Calculated properties

- wurtzite aluminum nitride (space group P6$_{3}$mc), W$_{\mathrm{Al}}$ center, charge -1, spin 2, about Cs symmetry, nucleus: Al with 4 N at 1.85 to 1.91 Å, 2.92 Å from the atom with the most spin, mean of 2 alike: DD-PBE0 on HSE06 geometries (remark: sensitive to the k-mesh; the isotropic part lacks core polarization) isotropic component of the aluminum-27 hyperfine interaction 4.49 MHz, axial part b of the aluminum-27 hyperfine interaction (A∥ = A$_{iso}$ + 2b) 1.12 MHz
- theta-aluminium oxide, Ga$_{\mathrm{Al}}$–Vac$_{\mathrm{O}}$ complex, charge +1, spin 1/2, on the Al site with 4 O at a mean 1.77 Å and the O site with 3 Al at a mean 1.83 Å, about Cs symmetry, nucleus: Al with 5 O at 1.83 to 1.96 Å, 3.36 Å from the atom with the most spin, mean of 2 alike: DD-PBE0 on HSE06 geometries (remark: this charge is never the stable one; the isotropic part lacks core polarization) isotropic component of the aluminum-27 hyperfine interaction 14.0 MHz, axial part b of the aluminum-27 hyperfine interaction (A∥ = A$_{iso}$ + 2b) 3.52 MHz